First-principles data

Formula, Space group, System, Theory, Remark, Result
a-In–Ga–Zn–O with cation ratio In:Ga:Zn = 4:2:3, -, "O atom (bonded to 1 In and 2 Ga; 2.92 Å from the defect) at an O vacancy holding one H (charge -1; as H on metal; the missing O was bonded to 2 In and 2 Zn; nearest metals In at 1.7 Å, In at 2.1 Å, Zn at 2.3 Å, Zn at 2.3 Å and In at 3.2 Å)", HSE06 on r2SCAN geometries, "such values missed their lab check; a learned potential made the glass; metals trap two of the electrons, and in HSE06 such forms are almost never as stable as charge +1", quadrupole coupling C_Q of ¹⁷O 5.66 MHz
a-In–Ga–Zn–O with cation ratio In:Ga:Zn = 2:1:2, -, "Ga atom (bonded to 5 O; to 4 O without the defect; 3.01 Å from the defect) at an O vacancy (charge +2; the missing O was bonded to 2 In, 1 Ga and 1 Zn; nearest metals Ga at 2.1 Å, Zn at 2.4 Å, In at 2.4 Å, In at 2.7 Å and Ga at 3.0 Å)", HSE06 on r2SCAN geometries, such values missed their lab check; a learned potential made the glass; includes a lasting rearrangement of the glass, quadrupole coupling C_Q of ⁷¹Ga -13.8 MHz
ferroelectric lithium niobate, -, Ba incorporated on the Nb sublattice, DD-RSH-CAM, -, "distance from the Ba atom to its nearest neighbour, O (charge +3) 2.55 Å; displacement of the Ba atom from the lattice site (charge +3) 0.33 Å; distance from the Ba atom to its nearest neighbour, O (charge +1) 2.40 Å; displacement of the Ba atom from the lattice site (charge +1) 0.40 Å; distance from the Ba atom to its nearest neighbour, O (charge -1) 2.41 Å; displacement of the Ba atom from the lattice site (charge -1) 0.56 Å"
amorphous In-Zn-O with In:Zn = 1:1, -, "In atom (with a share of the trapped electrons; neighbours O at 2.08, 2.11, 2.45 and 2.55 Å; nearest metal Zn at 2.55 Å; 1.84 Å from the defect) at an O vacancy (charge 0; the missing O was bonded to 1 In and 2 Zn; nearest metals Zn at 1.7 Å, In at 1.8 Å, Zn at 2.3 Å, Zn at 3.4 Å and Zn at 3.5 Å)", LAK on r2SCAN geometries, "such values missed their lab check, which had only other elements; a learned potential made the glass; the structure isn't a minimum in HSE06; the sign means little, as η is near 1", quadrupole coupling C_Q of ¹¹⁵In -420 MHz; field-gradient asymmetry η 0.87
reaction Mo(N(CH3)2)4* → Mo(N(CH3)2)3* + N(CH3)2* on Mo(321) precovered with 7.2 C per nm², -, cell cross-section 1.67 nm^2, RPBE//rev-vdW-DF2, the surface itself rearranges; an adsorbed state may be short-lived; the top lies below the separated reactants or products, activation barrier from the adsorbed reactant -0.08 eV
magnesium substituting for aluminum near the interface of amorphous Al2O3 on amorphous InGaZnO4, -, "within a-Al2O3, 0.5 Å beyond interface 2, first shell of 4 O", HSE06, one site in one model; this method missed its lab check, isotropic O-17 hyperfine coupling of the atom with the most spin (charge state 0) -71.9 MHz
gaseous CH2SH, -, name: sulfanylmethyl radical, binary-encounter-Bethe (BEB) theory on G0W0 levels//ωB97X-D3(BJ), not checked against measurements, electron energy at the peak of the ionization cross section 65 eV
gaseous VO(CH3O)Cl2, -, -, ωB97X-D3(BJ), -, dipole moment 3.56 D
gaseous GaMe(NHMe), -, name: methyl(methylamido)gallium, binary-encounter-Bethe (BEB) theory on G0W0 levels//ωB97X-D3(BJ), not checked against measurements, electron energy at the peak of the ionization cross section 72 eV
gas-phase formation of GeH3Br and H2 from GeH4 and HBr by protonolysis, -, -, ωB97M-V//ωB97X-D3(BJ), this method missed its lab check on activation energies, "activation enthalpy at 298 K (from separated reactants, singlet path) 161.8 kJ/mol"
pristine (-111) facet of m-ZrO2, -, "surface O atom (bonded to 3 Zr, and to Hf of the adsorbate; 0.8 Å below the adsorbate-free surface's top heavy atom) beside the adsorbed product of the step Hf(NMe2)3* → Hf(NMe2)2* + NMe2* (earlier: Hf(NMe2)4 dissociates at its bond to NMe2), adsorbate coverage of 0.75 per nm²", r2SCAN+rVV10, the product may have lower forms, shortest bond length O-Zr 2.18 Å; longest bond length O-Zr 2.33 Å; bond length O-Hf (to the adsorbate) 2.17 Å
orthorhombic palladium monosilicide (PdSi), Pnma, "free-standing [001] NW (diameter 0.43 nm), Pd3Si3 per period, 6 atoms in total", RPBE on rescaled r2SCAN geometries, not checked against measurements; partly reconstructed from the ideal cut, excess energy over the bulk crystal (0 K) 1.056 eV/atom; excess energy per nominal surface area (0 K) 1.20 J/m²
surface reaction SiH3N(CH3)2_ads → SiH2N(CH3)2_ads + H_ads on tetragonal MoSi2(110) terminated by both Mo and Si atoms, -, -, harmonic transition-state theory on r2SCAN+rVV10//rev-vdW-DF2, the same calculation in rev-vdW-DF2 missed its lab check on barriers, "log10 of the forward rate constant in s⁻¹ (200 °C) 9.4; log10 of the forward rate constant in s⁻¹ (300 °C) 9.8; log10 of the forward rate constant in s⁻¹ (400 °C) 10.2; log10 of the backward rate constant in s⁻¹ (300 °C, per site at unit coverages) 9.6; log10 of the reaction probability per collision from the gas (300 °C) 0.0"
NH2(a) + O(a) → NH(a) + OH(a) on Mo5Si3(110) (Si-terminated), -, -, RPBE//rev-vdW-DF2, not checked against measurements, reaction energy (each species adsorbed separately) 0.52 eV
the reaction Si3H8* + Cl* → SiH3SiH2SiH2* + HCl* on Si-terminated NiSi2(111) precovered with 8.7 Cl per nm², -, 1.15 nm² cell, RPBE//rev-vdW-DF2, "not checked against measurements; the surface itself rearranges; the layer rearranges into a higher form than its reference, and a lower one may exist", reaction energy (each species adsorbed separately) 0.89 eV
O vacancy near the interface of HfO2/SiO2 on Si(001) (model 2), -, "a-HfO2 region, 4.6 Å from interface 3 (second interface of SiO2 with HfO2), 3-fold coordinated to Hf", HSE06, one site in one model; one charge is only metastable; the glass itself may hold the carrier; not converged with the cell's size; a lower structure may be missing; this method missed its lab check; includes rebonding, mass-weighted displacement ΔQ between the charge states (+2/+1) 20.5 amu^½ Å
amorphous Ga-Zn-O with Ga:Zn = 1:1, -, "O atom (bonded to 1 Ga and 2 Zn; 3.23 Å from the defect) at interstitial H (charge -1; as H on metal; nearest metals Zn at 1.7 Å, Ga at 1.8 Å, Zn at 3.1 Å, Zn at 3.2 Å and Ga at 3.2 Å)", HSE06 on r2SCAN geometries, such values missed their lab check; a learned potential made the glass; usually not the lowest form at this charge, quadrupole coupling C_Q of ¹⁷O 5.56 MHz
neutral aqueous hydrolysis of MoO2(OH)–OMoO2OH (a cluster mimicking MoO3) at the Mo–O bond, -, "6 extra explicit H2O, pure water, hydrolysis reaction", LC-ωPBE-D3(BJ)/SMD//B3LYP-D4, "this method missed its lab check; includes the metal's uptake of water; the metal may hold too few waters; forms with a further bridge, which can be much lower, were left out", "Gibbs energy of the reactant complex relative to the separated reactants (25 °C) -27.2 kJ/mol; Gibbs energy of the transition state relative to the separated reactants (Mo-O breaks, 25 °C) 26.7 kJ/mol; Gibbs energy of the product complex relative to the separated reactants (25 °C) -7.6 kJ/mol"
antiferrodistortive strontium titanate, -, "Pd incorporated on the Ti sublattice, charge -1, spin 1/2, about C1 symmetry, nucleus: Pd with 6 O at 1.99 to 2.13 Å, part of the defect and with the most spin", DD-PBE0 on HSE06 geometries, some of the distortion may be the host's own, net spin on the atom (in its Voronoi cell) 0.614 electrons
Br-terminated Si(001)-(2×1), -, "neutral Ga atom on Si's site, periodic surface cell, 2.36 nm²", HSE06-D3(BJ)//r2SCAN+rVV10, r2SCAN+rVV10 missed its lab check; its electronic state is in doubt, "segregation energy from the ninth atomic layer to the sixth atomic layer (negative if favourable) -0.02 eV; segregation energy from the ninth atomic layer to the top atomic layer, with that site's Br gone to the gas as ½ Br2 (negative if favourable) 0.96 eV"
hydroxylated (111) surface of bixbyite-type In2O3 with a bridging OH coverage of 3.4 nm⁻², -, "surface In atom (bonded to 5 O, and to O of the adsorbate; 1.4 Å below the adsorbate-free surface's top heavy atom; one of 2 alike) beside the adsorbed product of the step OH* + HCOOH → O2CH* + H2O, adsorbate coverage of 0.56 per nm²", r2SCAN ΔSCF on r2SCAN+rVV10 geometries, the product may have lower forms, core-level In 3d5/2 binding-energy shift (relative to the substrate's own line) 0.15 eV; initial-state part of the In 3d5/2 shift (relative to the substrate's own line) 0.01 eV; final-state (screening) part of the In 3d5/2 shift (relative to the substrate's own line) 0.14 eV
"hydroxylated α-Al2O3(0001), with 5.1 terminal OH and 5.1 bridging OH per nm²", -, "Hf atom (in C9H24HfN3; bonded to 3 N, and to O of the surface) of the adsorbed product of the step O-H* + Hf(NEtMe)4 → O-Hf(NEtMe)3* + HNEtMe, coverage 0.73 per nm²", PBEsol ΔSCF on r2SCAN+rVV10 geometries, not checked against measurements; the product may have lower forms; less sure for a transition metal in a compound, core-level Hf 4f7/2 binding-energy shift (relative to Hf bonded to 4 N in gaseous Hf(NEtMe)4) -0.26 eV
bare Ni(111) substrate, -, "ordered monolayer of the alkyne C20H38 (R-C≡CH → RCC* + ½ H2, R = octadecyl), surface density 5.5 molecules per nm², 2 in each cell", rev-vdW-DF2, -, number of gauche bonds in the tails 0 per cell; mean number of bonds to the surface 5.5 per molecule; mean bond length from the molecule's C to the surface's Ni 1.96 Å
"Hf0.5Zr0.5O2 with the monoclinic P21/c structure, Ho acceptors on 18.8% of the cation sublattice, O-site vacancies (4.69%) providing charge compensation", -, "fully relaxed, single Hf13Zr13Ho6O61 SQS", r2SCAN+rVV10, -, mean Bader charge of Ho 2.20 e; mean Bader charge of Hf 2.72 e; mean Bader charge of Zr 2.66 e; mean Bader charge of O -1.36 e